When the Ca<sub>Hf</sub>-Ca<sub>Hf</sub> complex in monoclinic HfO<sub>2</sub> is calculated with HSE06 (remark: the host may rearrange around Ca_Hf–Ca_Hf(-2)), the μ<sub>spin</sub>(q = -2) is 0 μ_B.

We ran HSE06 on the N<sub>i</sub>-H<sub>i</sub> complex in 4H-SiC and found that its μ<sub>spin</sub>(q = +1) is 1 μ_B and its μ<sub>spin</sub>(q = 0) is 0 μ_B.